Computed values

Task: estimate the MACE-MPA-0 (machine-learned potential) result for LuCo2Ge2 in I4/mmm (+1.5% uniaxial strain along [001]) (remark: without LO-TO splitting).
Answer: highest phonon wavenumber at q = 0 (without LO–TO splitting) 263 cm-1

Task: estimate the PBEsol result for Sr2Ca2Bi2S in I4/mmm.
Answer: mh* (harmonic average over directions) 0.185 m_0, Voigt–Reuss–Hill shear modulus 25.19 GPa, aggregate Young's modulus Y (VRH) 61.86 GPa, elastic constant C11 91.41 GPa and elastic constant C12 9.58 GPa

Q: What does PBEsol give for Cu3Al in P4/mmm?
A: The resistivity ρ at 300 K is 4.0 μΩ·cm.

Q: What does HISS give for AuCu4 in I4/m?
A: The calculated energy band gap is 0.00 eV.

Task: estimate the HSE12s result for MoRuIrO6 in P3m1 ((0001) in-plane biaxial strain of +1%).
Answer: calculated energy band gap 0.00 eV

Task: estimate the PET-OMAD-S (machine-learned potential) result for SiCO4 in C2221.
Answer: vt (polycrystal) 4.753 km/s and Debye temperature from elastic constants 713.3 K

Q: What does r2SCAN give for ZrAgAl in Amm2?
A: The unit-cell parameter a is 3.173 Å, the b is 4.510 Å, the length of lattice vector c is 7.809 Å, the ρ is 6.720 g/cm³, the mean distance to the closest neighbouring atom is 2.751 Å and the mean nearest-neighbour (NN) distance of aluminum for a coordination number of 3 is 2.603 Å.

Task: estimate the PET-OMat-S (machine-learned potential) result for CrMn2Ga in Fm-3m ((001) biaxial strain, ε∥ = +2.4%, ε⊥ = 0).
Answer: energy difference ΔE with respect to the unstrained lattice 11.92 meV atom⁻¹ and mean in-plane stress (negative in compression) 6.078 GPa

Q: What does PET-OMAD-S (machine-learned potential) give for TaNbAs2 in Pc?
A: The vt (polycrystal) is 2.839 km/s and the Debye temperature from elastic constants is 365.6 K.

Q: What does EAM (force field) give for Ti2CuAl5 in P4/mmm?
A: The bulk elastic modulus is 63 GPa.

Task: estimate the PBEsol result for Ag2CuIn in F-43m.
Answer: wavenumber of the lowest-lying optical phonon at the Brillouin zone centre (negative if imaginary) 107.8 cm-1

Task: estimate the SevenNet-l3i5 (machine-learned potential) result for WTi5C4Si2 in P3m1.
Answer: bulk elastic modulus 206 GPa

In experiments on unstrained RuP4 (r, CdP4 type, P21/c), the band gap is 0.38 eV (powder, 300 to 500 K, thermal gap, twice the resistivity activation energy, resistivity vs temperature).
Task: estimate the GLLB-SC result for ruthenium tetraphosphide (RuP4) in P21/c (at the lattice parameters of CdP4).
Answer: calculated energy band gap 1.14 eV

Task: estimate the WC result for Hg7Cu in Fmmm (remark: doubtful: it relaxed to a cell whose proportions differ from the given one's by over 8%; without LO-TO splitting).
Answer: highest phonon wavenumber at q = 0 (without LO–TO splitting) 168 cm-1

Q: What does r2SCAN+D3(BJ)-ATM give for Ba2LaSbO6 in C2/m?
A: The formation energy from the elements is -2.91 eV per atom.

Task: estimate the LDA result for K2TlTaSe4 in I-42m.
Answer: calculated energy band gap 1.80 eV